Formula	Symmetry	Method	Result
ScKGe2Cl8	P-1	r2SCAN+rVV10 shifted to the HSE06 gap	long-wavelength limit of the optical refractive index n_∞ 1.90; electronic contribution to the dielectric constant 3.61; real refractive index (589 nm) 1.95; Δn (long-wavelength limit) 0.093; Δn(589 nm) 0.113; Abbe number V_d 23
C14H6Dy2K2O18	P-1	r2SCAN+rVV10 shifted to the HSE06 gap	long-wavelength limit of the optical refractive index n_∞ 1.70; electronic contribution to the dielectric constant 2.90; real refractive index (589 nm) 1.73; Δn (long-wavelength limit) 0.196; Δn(589 nm) 0.215; Abbe number V_d 32
BiCa2Li2Sb	P-6m2	r2SCAN shifted to the HSE06 gap+SOC	long-wavelength limit of the optical refractive index n_∞ 3.14; electronic contribution to the dielectric constant 9.83; real refractive index (589 nm) 3.86; Δn (long-wavelength limit) 0.235; Δn(589 nm) 0.247; energy at which direct absorption first reaches 1 per micrometre 1.35 eV
Ag2NaRbBr4	I222	r2SCAN+rVV10 shifted to the HSE06 gap	long-wavelength limit of the optical refractive index n_∞ 1.87; electronic contribution to the dielectric constant 3.51; real refractive index (589 nm) 1.93; Δn (long-wavelength limit) 0.116; Δn(589 nm) 0.127; energy at which direct absorption first reaches 1 per micrometre 3.60 eV